Calculated properties

- CdHgSeTe (R3m): PET-MAD-S 1.6+D3(BJ) (machine-learned potential) (remark: without LO-TO splitting) highest optical phonon frequency at Γ 163 cm⁻¹